* AuPF₆ in #225: LDA (remark: without LO-TO splitting) highest optical phonon frequency at Γ 798 cm⁻¹
* Ti2SiWC4 in P3m1: HSE06 (remark: without LO-TO splitting) highest optical phonon frequency at Γ 785 cm⁻¹
* Mn₂SeTe in #156: PBEsol (remark: not the ground state; without LO-TO splitting) highest optical phonon frequency at Γ 218 cm⁻¹
* C₂₀H₈S₂ in #14: rVV10 (remark: without LO-TO splitting) highest optical phonon frequency at Γ 3112 cm⁻¹
* C4H21NO6 in P21/m: CHGNet 0.3.0+D3(BJ) (machine-learned potential) (remark: without LO-TO splitting) highest optical phonon frequency at Γ 3312 cm⁻¹
* RhNiPd4 in Amm2: PET-OMat-S (machine-learned potential) (remark: without LO-TO splitting) highest optical phonon frequency at Γ 224 cm⁻¹
* Nb2In in I4/mmm: PET-OMAD-S (machine-learned potential) (remark: without LO-TO splitting) highest optical phonon frequency at Γ 190 cm⁻¹
* Cu₅Cd₂S₇ in #160: PET-OMat-S (machine-learned potential) (remark: without LO-TO splitting) highest optical phonon frequency at Γ 324 cm⁻¹
* FeIr7 in Fm-3m: MACE-MPA-0 (machine-learned potential) (remark: not the ground state; without LO-TO splitting) highest optical phonon frequency at Γ 194 cm⁻¹
* Fe2CoGe in P4/mmm: optPBE-vdW (remark: without LO-TO splitting) highest optical phonon frequency at Γ 274 cm⁻¹
* C₁₃H₁₀N₄S₅ in #5, under an applied pressure of 2 GPa: PET-OMat-S+D3(BJ) (machine-learned potential) (remark: without LO-TO splitting) highest optical phonon frequency at Γ 3180 cm⁻¹
* Mg2N in R-3m: r2SCAN+D3(BJ) (remark: without LO-TO splitting) highest optical phonon frequency at Γ 514 cm⁻¹
* Sr2Cu2SiGe5 in Amm2: MACE-MPA-0 (machine-learned potential) (remark: without LO-TO splitting) highest optical phonon frequency at Γ 272 cm⁻¹
* CaHgZnSi2 in I-4m2: MACE-MPA-0 (machine-learned potential) (remark: without LO-TO splitting) highest optical phonon frequency at Γ 387 cm⁻¹
* Ga₂Cr₂Se₅ in #164: LDA (remark: without LO-TO splitting) highest optical phonon frequency at Γ 273 cm⁻¹
* Ga₄Au₂Sc₃ in #12: SevenNet-0 (machine-learned potential) (remark: without LO-TO splitting) highest optical phonon frequency at Γ 215 cm⁻¹